We ran rev-vdW-DF2 on KRhSe2 (R3m, #160) and found that its lowest optical phonon at the zone centre (negative if imaginary) is 101.8 cm⁻¹.
We ran GFN1-xTB (tight binding) on B20 CoSi (P213) (+2.4% uniaxial strain along [110], other dimensions held) and found that its lowest optical phonon at the zone centre (negative if imaginary) is 155.8 cm⁻¹.
When TaNbCN (Imm2, #44) is calculated with MACE-MPA-0 (machine-learned potential), the lowest optical phonon at the zone centre (negative if imaginary) is 122.9 cm⁻¹.
When CoCu2Al (Pmmm, #47) is calculated with GGA-PBEsol, the lowest optical phonon at the zone centre (negative if imaginary) is 177.0 cm⁻¹, the electron-phonon coupling constant λ is 0.202 and the electrons' mean free path at 300 K is 13.11 nm.
We ran PET-MAD-S 1.6 (machine-learned potential) on ScWN3 (Pmc2_1, #26) and found that its lowest optical phonon at the zone centre (negative if imaginary) is 91.16 cm⁻¹.
When MgPdAgIn (F-43m, #216) is calculated with GGA-PBEsol, the lowest optical phonon at the zone centre (negative if imaginary) is 94.00 cm⁻¹, the electron-phonon coupling constant λ is 0.328 and the electrons' mean free path at 300 K is 16.09 nm.
We ran GGA-PBEsol on YPdZnSi2 (I-4m2) and found that its lowest optical phonon at the zone centre (negative if imaginary) is 114.6 cm⁻¹, its resistivity from phonons at 300 K (in the basal plane) is 11.37 μΩ cm, its resistivity from phonons at 300 K (along c) is 13.35 μΩ cm, its electron-phonon coupling constant λ is 0.189 and its electrons' mean free path at 300 K is 17.66 nm.
When SrHfO3 (Cmcm) (-1.5% biaxial strain in the (001) plane) is calculated with GGA-PBEsol, the lowest optical phonon at the zone centre (negative if imaginary) is 63.94 cm⁻¹, the mean electronic relative permittivity is 4.450 and the long-wavelength refractive index (mean over directions) is 2.109.
When TlGa3Al2As6 (P3m1, #156) is calculated with SevenNet-0 (machine-learned potential), the lowest optical phonon at the zone centre (negative if imaginary) is 25.64 cm⁻¹.
When CaSn2Te3 (P-3m1) is calculated with r²SCAN, the lowest optical phonon at the zone centre (negative if imaginary) is 33.09 cm⁻¹.
When Sc4PdNi2Cu (R-3m, #166) (+3% shear strain between [0001] and [1-100]) is calculated with GGA-PBEsol, the lowest optical phonon at the zone centre (negative if imaginary) is 71.05 cm⁻¹.
When NaAlSe2 (C2, #5) is calculated with r²SCAN, the lowest optical phonon at the zone centre (negative if imaginary) is 51.71 cm⁻¹, the mean electronic relative permittivity is 2.830 and the long-wavelength refractive index (mean over directions) is 1.682.